1. Ru in P63/mmc, adsorbed atomic I on the (0001) surface, unreconstructed, with the B step (close-packed, with a triangular microfacet), on the vicinal (01-19) surface with terraces 10.5 Å wide on average, between A and B steps in turn, one I per 8.1 Å of step, with I at the step, in an fcc hollow, bonded to 2 Ru of the step's edge and 1 Ru of the terrace: PBEsol height above the unrelaxed step edge 2.08 Å, offset from the unrelaxed step edge towards the lower terrace -0.74 Å, shortest I-Ru distance 2.69 Å